Calculated properties

Compound, Space group, Theory, Remark, Result, experiment
AgZn2InTe4, I-42m, HSE06 hybrid DFT, -, net spin moment 0.0 μB per atom, -
Ca2MnTaO6, P-1, r2SCAN meta-GGA, -, site magnetic moment (max.) 3.25 μB; spontaneous magnetization 0.00 T; ferromagnetic stabilization energy relative to the lowest competing magnetic order -9 meV per magnetic atom, -
Zr₅TiN₆, C2/m, r2SCAN meta-GGA, -, G-modulus 156 GPa; modulus of elasticity 391 GPa, -
Ca₃FeAlZr₂SiO₁₂, I-42d, r2SCAN+U, -, density 4.08 g/cm³; E_compound − E_competing phases -9 meV atom⁻¹, -
orthorhombic perovskite calcium zirconate, -, "HSE06 with spin-orbit coupling where it matters, over all directions", -, average electron effective mass 0.91 m0, -
(710) V₃W₄Mo₄ surface, C2/m, r2SCAN meta-GGA, -, γ_surf 3.4 J/m2, -
Ti₅Pt, Cmmm, r2SCAN meta-GGA, -, net spin moment 0.0 μB per atom, -
Pb(HCO2)2, P212121, r2SCAN+rVV10, -, density 4.81 g/cm³; E_compound − E_competing phases 133 meV atom⁻¹; atomization energy per atom 4.92 eV atom⁻¹, -
Ag₁₆Hg₇Ge₈NbS₃₂, P1, r2SCAN meta-GGA, the magnetic order is undecided, site magnetic moment (max.) 0.59 μB; spontaneous magnetization 0.01 T; ferromagnetic stabilization energy relative to the lowest competing magnetic order 0.0 meV per magnetic atom, -
NaAgTe, Pnma, r2SCAN+rVV10, -, G-modulus 17 GPa; modulus of elasticity 45 GPa, -
B-site ordered inverse spinel nickel ferrite, P4₁22, r2SCAN+U, -, G-modulus 75 GPa; modulus of elasticity 201 GPa, "NiFe2O4 (Fd-3m): shear modulus = 73.4 GPa (polycrystal, 298 K), Young's modulus = 180 GPa"
BaRh₂Si₉, C2/c, "derived from HSE06, and from the study of doping limits (r2SCAN, against HSE06's band edges)", -, Fermi energy range ΔEF between the two doping limits 1.45 eV, -